PET-OMat-S+D3(BJ) (machine-learned potential) predicts that a neutral N self-interstitial (N_i) in scandium indium nitride (Sc2InN3) [Pmmm] (24-atom cell, from the pure elements) has a defect formation energy of 3.11 eV.

MACE-MPA-0 (machine-learned potential) predicts that neutral antisite In on the Ga sublattice (In_Ga) in In2GaAsSb2 [P-4m2] (24-atom cell, from the pure elements) has a defect formation energy of 0.12 eV.

PBEsol gives the neutral Zr vacancy (V_Zr) in ordered ZrSn0.5Si0.5Te [P-4m2] (24-atom cell, from the pure elements) a defect formation energy of 2.96 eV.

r2SCAN gives the neutral Zn vacancy (V_Zn) in ordered Cd0.2Zn0.8Te [I-4] (30-atom cell, from the pure elements) a defect formation energy of 2.73 eV.

HSE06 gives neutral antisite Au on the Ag sublattice (Au_Ag) (10-fold site) in Au8Ag3Ga2 intermetallic [Cmmm] (26-atom cell, from the pure elements) (remark: doubtful: it includes the strain energy of another functional's geometry) a defect formation energy of 0.11 eV.

PBEsol predicts that a neutral Mn vacancy in TaMn2Ga [Fm-3m] (32-atom cell, from the pure elements) has a defect formation energy of 1.24 eV.

MACE-MPA-0 (machine-learned potential) gives a neutral Rh vacancy (14-fold site) in MgMn2Rh3 [P4/mmm] (24-atom cell, from the pure elements) a defect formation energy of 1.87 eV.

GAM gives neutral antisite Sb on the In sublattice (Sb_In) (site 2 of 4) in ordered InP0.625As0.25Sb0.125 [Amm2] (32-atom cell, from the pure elements) (remark: doubtful: it includes the strain energy of another functional's geometry) a defect formation energy of 1.39 eV.

r2SCAN predicts that a neutral Zr vacancy in HfZrIr4Zn2 [P4/mmm] (32-atom cell, from the pure elements) has a defect formation energy of 5.25 eV.

r2SCAN predicts that the neutral Sn vacancy (V_Sn) in SnSi5CGe5 [Pmm2] (48-atom cell, from the pure elements) has a defect formation energy of 0.13 eV.

HSE06 predicts that the neutral Ni vacancy (V_Ni) in strontium iron nickel oxide (Sr2FeNiO6) [Fm-3m] (40-atom cell, from the pure elements) (remark: doubtful: it includes the strain energy of another functional's geometry) has a defect formation energy of 7.58 eV.

r²SCAN+SOC gives a neutral Mo vacancy in Nb3MoN4 [P-6m2] (32-atom cell, from the pure elements) a defect formation energy of -0.40 eV.

HSE06 predicts that the neutral Sc vacancy (V_Sc) in scandium oxide (Sc3O) [P6_3/mcm] (24-atom cell, Sc-rich) (remark: doubtful: it includes the strain energy of another functional's geometry) has a defect formation energy of 2.17 eV.

HSE06 gives a neutral interstitial H atom (H_i) in LuScCu2O2Se2 [P4mm] (32-atom cell, from the pure elements) (remark: doubtful: it includes the strain energy of another functional's geometry) a defect formation energy of 2.01 eV.

PET-OMat-S (machine-learned potential) gives the neutral In vacancy (V_In) in PtPd2In intermetallic [P4/mmm] (32-atom cell, from the pure elements) a defect formation energy of 3.18 eV.

r²SCAN+SOC predicts that neutral antisite Sc on the In sublattice (Sc_In) in Sc4Pd2AgIn intermetallic [R-3m] (32-atom cell, from the pure elements) (remark: doubtful: it includes the strain energy of another functional's geometry) has a defect formation energy of 1.75 eV.

PBEsol gives a neutral interstitial H atom (H_i) in Ti2NbRuAl4 intermetallic [Pmmm] (32-atom cell, from the pure elements) a defect formation energy of -0.01 eV.

r2SCAN predicts that the neutral Cr vacancy (V_Cr) in CaTi2O4-type FeCr2O4 (42-atom cell, from the pure elements) has a defect formation energy of 1.43 eV.

PET-OMAD-S (machine-learned potential) predicts that neutral antisite Ag on the Pt sublattice (Ag_Pt) in PtAu4Ag intermetallic [Cmc2_1] (36-atom cell, from the pure elements) has a defect formation energy of -0.18 eV.

LDA gives a neutral interstitial H atom (H_i) in Sc4Ga2CN [P-3m1] (32-atom cell, from the pure elements) (remark: doubtful: it includes the strain energy of another functional's geometry) a defect formation energy of -0.93 eV.

r²SCAN+D3(BJ) gives neutral antisite Hf on the K sublattice (Hf_K) in K2HfPoO6 [Fm-3m] (30-atom cell, from the pure elements) a defect formation energy of -1.86 eV.

MACE-MPA-0 (machine-learned potential) gives the neutral Hf vacancy (V_Hf) in HfSbSe4 [C2/m] (36-atom cell, from the pure elements) (remark: doubtful: it includes the strain energy of another functional's geometry) a defect formation energy of 6.21 eV.

r2SCAN gives the neutral In vacancy (V_In) in In2PBi [I-42d] (32-atom cell, from the pure elements) (remark: doubtful) a defect formation energy of 2.60 eV.

HSE06 predicts that a neutral interstitial Li atom (Li_i) in TiSn3S6Se2 [R-3m] (24-atom cell, from the pure elements) (remark: doubtful: it includes the strain energy of another functional's geometry) has a defect formation energy of -2.14 eV.